First-principles data

At the DFT (r2SCAN) level, orthorhombic Gd<sub>2</sub>Ir<sub>2</sub>Cu [Immm, orthorhombic] shows a first-neighbor distance r(Ir–Cu) of 2.59 angstrom and a first-neighbor distance r(Gd–Ir) of 2.88 angstrom.

According to DFT (r2SCAN), trigonal V<sub>2</sub>Fe [P-3m1, trigonal] has a first-neighbor distance r(V–Fe) of 2.53 angstrom and a V–V nearest-neighbor distance of 2.54 angstrom.

According to DFT (r2SCAN), RaSrTa2O7 [Immm] has a first-neighbor distance r(Ta–O) of 1.86 angstrom, a first-neighbor distance r(Sr–O) of 2.58 angstrom and a first-neighbor distance r(Ra–O) of 2.76 angstrom.

At the DFT (r2SCAN) level, orthorhombic TiMnSi<sub>2</sub> [Immm, orthorhombic] shows a first-neighbor distance r(Mn–Si) of 2.30 angstrom and a first-neighbor distance r(Ti–Si) of 2.59 angstrom.

At the DFT (r2SCAN) level, monoclinic GdVO<sub>2</sub>(SeO<sub>3</sub>)<sub>2</sub> [P2<sub>1</sub>/m, monoclinic] shows a first-neighbor distance r(V–O) of 1.62 angstrom, a first-neighbor distance r(Se–O) of 1.67 angstrom and a first-neighbor distance r(Gd–O) of 2.29 angstrom.

According to DFT (r2SCAN), monoclinic Ca<sub>5</sub>Pt<sub>2</sub> [C2/c, monoclinic] has a first-neighbor distance r(Ca–Pt) of 2.87 angstrom.

According to DFT (r2SCAN), HfZrPd2 [Amm2] has a first-neighbor distance r(Hf–Pd) of 2.79 angstrom and a first-neighbor distance r(Zr–Pd) of 2.79 angstrom.

According to DFT (r2SCAN), monoclinic Ag<sub>5</sub>Zn<sub>2</sub>Ga<sub>4</sub> [C2/m, monoclinic] has a first-neighbor distance r(Ag–Ga) of 2.68 angstrom and a first-neighbor distance r(Ag–Zn) of 2.70 angstrom.